BeTe (space group F-43m), in shear on (111) along [1-10], other stresses relaxed
functional: r²SCAN
length of the most stretched Be–Te bond at 17.5% shear strain: 2.492 Å
length of the most stretched Be–Te bond at 21% shear strain: 2.508 Å
length of the most stretched Be–Te bond at 24.5% shear strain: 2.527 Å
length of the most stretched Be–Te bond at 28% shear strain: 2.549 Å
length of the most stretched Be–Te bond at 31.5% shear strain: 2.575 Å
length of the most stretched Be–Te bond at 35% shear strain: 2.607 Å